Calculated properties

[r2SCAN+D3(BJ)] spinel ZnGa2O4, Zr(Ga), substituted fraction x = 1/8: substitution energy = -1.36 eV
[WC] cubic BaF2 [Fm-3m], Ca substituting for Ba, 1 in 8 (remark: doubtful: it includes the strain energy of another functional's geometry): substitution energy = 0.44 eV
[HSE06] rhombohedral SrSnO3 [R-3c], Si(Sn), substituted fraction x = 1/8 (remark: doubtful: it includes the strain energy of another functional's geometry): substitution energy = -2.24 eV
[WC] trigonal Ti2V5W5 [P3m1], Hf(V) (next to 2 Ti, 3 V and 9 W), substituted fraction x = 1/15 (remark: doubtful: it includes the strain energy of another functional's geometry): substitution energy = 0.52 eV
[r2SCAN+D3(BJ)] trigonal Ga5Al3P3As5 [P3m1], Si(Ga) (site 1 of 5), substituted fraction x = 1/15: substitution energy = 1.73 eV
[HSE06] monoclinic TaNb6C3N4 [Cm], F(N) (site 4 of 4), substituted fraction x = 1/12 (remark: doubtful: it includes the strain energy of another functional's geometry): substitution energy = -0.68 eV
[SCAN+rVV10] pyrite-type PdSe2, Ga(Pd), substituted fraction x = 1/8 (remark: doubtful: it includes the strain energy of another functional's geometry): substitution energy = 0.33 eV
[SG4] hexagonal Sc2ZnAl3 [P6_3/mmc], Sn(Zn), substituted fraction x = 1/6 (remark: doubtful: it includes the strain energy of another functional's geometry): substitution energy = 0.06 eV
[AM05] monoclinic GaB2P3 [Cm], Sn(P) (site 2 of 6), substituted fraction x = 1/12 (remark: doubtful: it includes the strain energy of another functional's geometry): substitution energy = 2.23 eV
[LDA] monoclinic CsCdInP2 [C2/m], Se(P) (3-fold site), substituted fraction x = 1/12 (remark: doubtful: it includes the strain energy of another functional's geometry): substitution energy = -0.73 eV
[r2SCAN] cubic Ba2RuIrGa6 [Fm-3m], Hg(Ga), substituted fraction x = 1/24: substitution energy = 0.44 eV
[HSE06] monoclinic Co2Pd3Ni3 [Cm], Ag(Pd) (next to 2 Co, 5 Ni and 5 Pd), substituted fraction x = 1/9: substitution energy = 0.73 eV
[PET-OMat-S (machine-learned potential)] tetragonal V3B2 [P4/mbm], Au(V) (12-fold site), substituted fraction x = 1/18: substitution energy = 1.94 eV
[r2SCAN] Yb3Si5 [P31m], Ga substituting for Si (3-fold site), 1 in 15 (remark: doubtful): substitution energy = 0.28 eV
[LDA] monoclinic Sc4GeTe4 [C2/m], I(Te) (4-fold site), substituted fraction x = 1/24 (remark: doubtful: it includes the strain energy of another functional's geometry): substitution energy = -0.77 eV
[PBEsol] orthorhombic La2Pd3TiGe4 [C222], Cd(Pd) (5-fold site), substituted fraction x = 1/9: substitution energy = 1.51 eV
[HSE06] tetragonal Ba2Pd4ZnAs3 [P-4m2], Pt(Pd) (site 2 of 3), substituted fraction x = 1/16 (remark: doubtful: the cells may differ in a second way, such as a distortion that only some of them made, so their differences needn't come from the stated change): substitution energy = 0.06 eV
[PET-OMat-S (machine-learned potential)] monoclinic Ag2Ga2S3Te [C2], Pb(Ga), substituted fraction x = 1/8: substitution energy = 1.28 eV
[r2SCAN] triclinic Ge6STe5 [P1], P(Te) (site 4 of 5), substituted fraction x = 1/10: substitution energy = 0.68 eV
[PET-OMat-S (machine-learned potential)] Nb3Au2 [I4/mmm], V substituting for Nb (next to 2 Au and 12 Nb), 1 in 15: substitution energy = 0.32 eV
[PBEsol] Ti4Mn3Fe [P4/mmm], V substituting for Ti (next to 8 Mn), 1 in 16: substitution energy = -0.22 eV
[optB86b-vdW] trigonal InGa2Sb3 [P3m1], Sn(Sb) (site 3 of 6), substituted fraction x = 1/18 (remark: doubtful: it includes the strain energy of another functional's geometry): substitution energy = 0.45 eV
[HSE06] rhombohedral LiLuC2O6 [R-3], Pb(Lu), substituted fraction x = 1/4 (remark: doubtful: it includes the strain energy of another functional's geometry): substitution energy = 8.06 eV
[PBEsol] Nb2GaC MAX phase [P63/mmc], Cl substituting for C, 1 in 8: substitution energy = 3.58 eV